Simulation summary

r2SCAN run on Cu4SSeTe2 (P3m1), +1% biaxial strain parallel to (10-10) finished: density of states within about 0.2 eV of the Fermi energy = 0.721 states/eV per atom, strain energy = 0.873 meV atom⁻¹, mean in-plane stress σ∥ (positive = tensile) = 0.669 GPa
PET-MAD-S 1.6 (machine-learned potential) run on CsAgPo (P4/nmm) finished: arithmetic mean of the Voigt and Reuss shear moduli = 8.29 GPa, Young's modulus E in the Hill approximation = 21.73 GPa, elastic constant C11 = 34.53 GPa, elastic constant C12 = 8.37 GPa, elastic constant C13 = 14.28 GPa, elastic constant C33 = 29.49 GPa